Simulation summary

At the r2SCAN level, LiMn2Co2Sb2 (P-4m2) shows a volume per atom of 15.0 Å³/atom.
According to r2SCAN, ZnSc2O4 (Fd-3m) has a crystal density of 4.38 g/cm³ and a cohesive energy of 6.17 eV atom⁻¹.
At the r2SCAN level, Be2PN3 (Cmc21) shows a net magnetic moment μ of 0.00 μ_B/atom.
At the r2SCAN level, the cubic Laves phase YCo2 (100) surface shows a γ_surf of 1.55 J m-2.
According to r²SCAN+U, LuCr2Mo5O12 (P1) has a shear elastic modulus of 73 GPa and a tensile modulus of 194 GPa.
At the r²SCAN+rVV10 level, BiScTe3 (C2/m) shows a net magnetic moment μ of 0.00 μ_B/atom.
At the the learned potential PET-MAD, at its own relaxed structure and not DFT's level, Y2Se3 (Immm) shows an equilibrium volume predicted by a machine-learned interatomic potential of 29.37 Å³/atom, a formation energy ΔEf with structures relaxed and evaluated by a machine-learned interatomic potential of -2.196 eV atom⁻¹ and a ML-potential decomposition energy (negative if stable, all structures relaxed with the same potential) of 15 meV/atom.
According to r2SCAN, Pd5Se8 (F-43m) has a crystal density of 6.70 g/cm³, a decomposition energy (negative if stable) of 45 meV/atom, a cohesive energy of 3.43 eV atom⁻¹ and a total density of states (TDOS) at EF of 0.31 per eV per atom.